First-principles data

(101) Ba4CaF10 surface (space group I4/m), 10.2 Å thick film by LDA => EA 1.02 eV
CrCo2Ga (space group P4/mmm), neutral Co vacancy, 32-atom cell by r2SCAN => mean outward displacement of first-shell atoms from the defect site -0.013 Å, maximum host-atom displacement 0.076 Å
Ga5In4Zn (space group P1), Ge substitutional on Ga (Ge_Ga) (site 2 of 5), sublattice concentration 1/15 by HSE06 => substitution energy 0.26 eV
Ir3RhSr2 (space group R-3m) by PBEsol => density of states within about 0.4 eV of the Fermi energy 1.024 states/eV per atom
MoW6 (space group I4/mmm) by r2SCAN => lattice constant a 3.167 Å, cell length c 22.15 Å, density 17.92 g/cm3, avg. NN distance rNN 2.741 Å, minimum distance between any two atoms 2.738 Å
(110) AlCo4Ga3 surface (space group P4/mmm), 8.0 Å thick film by r2SCAN => workfunction 4.96 eV
Hf3NbC2Si2 (space group P3m1), neutral Nb-on-Hf antisite (site 1 of 3), 32-atom cell by OFR2 => density of states within about 0.4 eV of the Fermi energy 0.391 states/eV per atom
Co7Ge3Si3Zr4 (space group R3m), neutral missing Co atom (V_Co) (6-fold site), supercell of 34 atoms by r2SCAN => mean outward displacement of first-shell atoms from the defect site 0.035 Å, maximum host-atom displacement 0.063 Å
GaRuV (space group I4mm) by LDA (remark: doubtful: it includes the strain energy of another functional's geometry) => formation energy per atom -0.36 eV per atom
KRuO3 (space group R-3), neutral Ru vacancy, 70-atom cell by r²SCAN+SOC (remark: doubtful: the cells may differ in a second way, such as a distortion that only some of them made, so their differences needn't come from the stated change) => density of states within about 0.4 eV of the Fermi energy 0.385 states/eV per atom
2H-NbS2 (space group P63/mmc), Ir substituting for Nb, 1 in 8 by r²SCAN+D3(BJ) => substitution energy 1.87 eV
In3Ir5 (space group Cmmm) by HSE06 => density of states within about 0.4 eV of the Fermi energy 0.482 states/eV per atom, isotropic shear modulus μ (Hill approximation) 98.94 GPa, Hill Young's modulus EH 260.1 GPa, ν (Hill average) 0.315